DFT results

Zr4AlGe7 (I-4m2, #119), (116) facet by the study of adsorption in HSE06 (starting from r²SCAN's structures) → hydrogen adsorption energy calculated with the HSE06 hybrid functional -0.45 eV, HSE06 adsorption energy of OH -1.509 eV, difference in adsorption energy (H minus OH) at the HSE06 level 1.06 eV
Zr4BN3 (Pm-3m, #221), (100) facet by the study of adsorption in HSE06 (starting from r²SCAN's structures) → hydrogen adsorption energy calculated with the HSE06 hybrid functional -0.44 eV
TiSnO4 (Cmmm), (100) surface by the study of adsorption in HSE06 (starting from r²SCAN's structures) → hydrogen adsorption energy calculated with the HSE06 hybrid functional -1.23 eV
ZrVW (Imma), (011) surface by the study of adsorption in HSE06 (starting from r²SCAN's structures) → hydrogen adsorption energy calculated with the HSE06 hybrid functional -0.81 eV
ScInS3 (I41/amd, #141), (001) facet, slab: large by the study of adsorption in HSE06 (starting from r²SCAN's structures) (remark: at this coverage) → hydrogen adsorption energy calculated with the HSE06 hybrid functional 0.95 eV
Nb2AlC MAX phase (P63/mmc, #194), (0001) facet by the study of adsorption in HSE06 (starting from r²SCAN's structures) → hydrogen adsorption energy calculated with the HSE06 hybrid functional -1.41 eV
Bi2Sn3Te6 (R-3m), (0001) surface by the study of adsorption in HSE06 (starting from r²SCAN+rVV10's structures) → hydrogen adsorption energy calculated with the HSE06 hybrid functional 1.25 eV
Mg4Rh7As6 (Im-3m, #229), (111) facet by the study of adsorption in HSE06 (starting from r²SCAN's structures) (remark: on one of two sides that nearly tie) → hydrogen adsorption energy calculated with the HSE06 hybrid functional -0.46 eV, HSE06 adsorption energy of CO -1.434 eV, difference in adsorption energy (H minus CO) at the HSE06 level 0.97 eV
SrZnAsF (P4/nmm, #129), (102) facet by the study of adsorption in HSE06 (starting from r²SCAN's structures) (remark: at this coverage) → hydrogen adsorption energy calculated with the HSE06 hybrid functional 1.01 eV
TiVTc2 (Fm-3m, #225), (110) facet by the study of adsorption in HSE06 (starting from r²SCAN's structures) → hydrogen adsorption energy calculated with the HSE06 hybrid functional -1.15 eV, HSE06 adsorption energy of OH -1.911 eV, difference in adsorption energy (H minus OH) at the HSE06 level 0.76 eV
Hf6N5 (C2/m), (131) surface by the study of adsorption in HSE06 (starting from r²SCAN's structures) → hydrogen adsorption energy calculated with the HSE06 hybrid functional -0.299 eV
HfZrP (Pnnm, #58), (100) facet by the study of adsorption in HSE06 (starting from r²SCAN's structures) → hydrogen adsorption energy calculated with the HSE06 hybrid functional -1.347 eV
Zr3SiN (Cmcm, #63), (130) facet by the study of adsorption in HSE06 (starting from r²SCAN's structures) → hydrogen adsorption energy calculated with the HSE06 hybrid functional -1.58 eV, HSE06 adsorption energy of OH -2.549 eV, difference in adsorption energy (H minus OH) at the HSE06 level 0.96 eV
La8P4Se3 (C2/m, #12), (20-1) facet by the study of adsorption in HSE06 (starting from r²SCAN's structures) → hydrogen adsorption energy calculated with the HSE06 hybrid functional -0.79 eV
SrAg2Si2 (I4/mmm, #139), (112) facet by the study of adsorption in HSE06 (starting from r²SCAN's structures) → hydrogen adsorption energy calculated with the HSE06 hybrid functional -0.462 eV, HSE06 adsorption energy of CO -0.55 eV, difference in adsorption energy (H minus CO) at the HSE06 level 0.09 eV
HgCdTeSe (R3m, #160), (11-20) facet by the study of adsorption in HSE06 (starting from r²SCAN+rVV10's structures) (remark: at this coverage) → hydrogen adsorption energy calculated with the HSE06 hybrid functional 1.16 eV
Ti3N2 (R-3c, #167), (11-23) facet by the study of adsorption in HSE06 (starting from r²SCAN's structures) → hydrogen adsorption energy calculated with the HSE06 hybrid functional -1.23 eV
Li2Cd3O4 (C2/m, #12), (001) facet by the study of adsorption in HSE06 (starting from r²SCAN's structures) (remark: at this coverage) → hydrogen adsorption energy calculated with the HSE06 hybrid functional -0.11 eV
Mg2CdTe3 (Cc, #9), (010) facet by the study of adsorption in HSE06 (starting from r²SCAN's structures) → hydrogen adsorption energy calculated with the HSE06 hybrid functional 1.67 eV
Hf2N2S (P-3m1, #164), (0001) facet by the study of adsorption in HSE06 (starting from r²SCAN+rVV10's structures) (remark: at this coverage) → hydrogen adsorption energy calculated with the HSE06 hybrid functional 1.02 eV
Ta2NbRu (Fm-3m, #225), (110) facet by the study of adsorption in HSE06 (starting from r²SCAN's structures) → hydrogen adsorption energy calculated with the HSE06 hybrid functional -1.106 eV
HfZr4TiSi4 (P4/m, #83), (121) facet by the study of adsorption in HSE06 (starting from r²SCAN's structures) → hydrogen adsorption energy calculated with the HSE06 hybrid functional -1.34 eV, HSE06 adsorption energy of OH -2.367 eV, difference in adsorption energy (H minus OH) at the HSE06 level 1.03 eV
Cu2CdSiTe3Se (Cm, #8), (010) facet by the study of adsorption in HSE06 (starting from r²SCAN+rVV10's structures) (remark: at this coverage) → hydrogen adsorption energy calculated with the HSE06 hybrid functional 0.63 eV
Ir2ZrSi (Cmcm, #63), (112) facet by the study of adsorption in HSE06 (starting from r²SCAN's structures) → hydrogen adsorption energy calculated with the HSE06 hybrid functional -1.045 eV